Calculated properties

CuZnI3 (C2221, No. 20) by r²SCAN+rVV10 -> heat of formation -0.47 eV per atom
NaZr4S8 (P-3m1, No. 164), NSP calculation by DFT (PBE) -> heat of formation -1.58 eV per atom
LiHCl2 (P63/mmc, No. 194) by rev-vdW-DF2 -> heat of formation -1.08 eV per atom
Li5V3O8 (P2/m, No. 10) by r²SCAN+U -> heat of formation -2.46 eV per atom
CrPt3Zn2 (P4/mmm, No. 123) by DFT (PBE) -> heat of formation -0.47 eV per atom
KLi2FeO4 (I-42m, No. 121) by DFT (PBE) -> heat of formation -1.57 eV per atom
YAgGe (P-62m) by DFT (PBE) -> heat of formation -0.68 eV per atom
HfIr2 (P63/mmc, No. 194) by DFT (r2SCAN) -> heat of formation -0.73 eV per atom
CrO2F2 (chromyl fluoride) (Fdd2, No. 43) by r²SCAN+rVV10 -> heat of formation -2.00 eV per atom
Mg2SiO4 (Cmc21) by DFT (r2SCAN) -> heat of formation -2.87 eV per atom; vs experiment: Mg2SiO4 (Pnma): formation enthalpy -2174 kJ/mol (298 K)
U4ZrTi (Pmmm) by DFT (r2SCAN) -> heat of formation 0.03 eV per atom
Zr5Pt3C (P63/mcm) by DFT (r2SCAN) -> heat of formation -1.01 eV per atom
BiGaTeO6 (P312, No. 149) by hybrid DFT (HSE06) -> heat of formation -1.34 eV per atom
Ga3Al2SbAs4 (C2) by DFT (r2SCAN) -> heat of formation -0.45 eV per atom
Si2H6ClF (Cm, No. 8) by r²SCAN+D4 -> heat of formation -0.59 eV per atom
Re2Ir3Cu (Amm2, No. 38) by DFT (r2SCAN) -> heat of formation -0.03 eV per atom
Ba2ScRuO6 (Fm-3m) by DFT (r2SCAN) -> heat of formation -2.77 eV per atom
CsLaCuSe3 (Cmcm, No. 63), NSP calculation by r²SCAN+rVV10 -> heat of formation -1.39 eV per atom
NiMnFeCl6 (Pnn2, No. 34) by DFT (r2SCAN) -> heat of formation -1.23 eV per atom
Rb2VCl6 (I4/mmm, No. 139) by DFT (PBE) -> heat of formation -1.60 eV per atom
La3Si2B12 (Cmmm, No. 65) by DFT (r2SCAN) -> heat of formation -0.62 eV per atom
Be2As2O7 (P-31m, No. 162) by r²SCAN+rVV10 -> heat of formation -1.74 eV per atom
La2TiS5 (Pba2, No. 32) by DFT (r2SCAN) -> heat of formation -2.12 eV per atom
KSn3As3 (Pnma, No. 62) by r²SCAN+rVV10 -> heat of formation -0.32 eV per atom